Simulation summary

According to PBE, RuNi (No. 123) has a density ρ of 10.71 g/cc, a ⟨dNN⟩ of 2.590 Å, a lattice parameter a of 2.590 Å, a c-axis lattice parameter of 3.694 Å and a mean bond length between the Ru site and its 12 nearest neighbours of 2.597 Å.

According to SevenNet-l3i5 (machine-learned potential), NbTaN2 (No. 123) has a lowest zone-centre optic mode frequency (negative when imaginary) of -170.3 cm^-1.

At the Stillinger-Weber (force field) level, Zn5HgSeTe5 (No. 156) shows a second-order elastic constant C44 of 19.94 GPa.

According to LDA (VWN), rutile GeO2 (No. 136) (started as Pnnm) (remark: doubtful: it includes the strain energy of another functional's geometry) has a total energy with respect to the rutile-type structure of -0.01 meV atom⁻¹.

At the PBEsol level, a sheet of WMoSe4 (+0.75% uniaxial strain in its plane, at right angles to a shortest lattice vector) shows an E_vac − E_CBM of 3.72 eV.

At the GFN1-xTB (tight binding) level, Ge3Si (No. 12) shows a calculated min. direct gap of 0.197 eV.

In the lab, SrF2 (Fm-3m) shows a highest zone-centre phonon of 383 cm⁻¹ (fluorite, 300 K). At the PBEsol level, cubic SrF2 (No. 225) (remark: without LO-TO splitting) shows a top zone-centre optical mode of 287 cm^-1.

At the PBE+D3(BJ) level, WNbS3Te (No. 156) shows a density of states within about 0.2 eV of the Fermi energy of 0.467 states/eV per atom.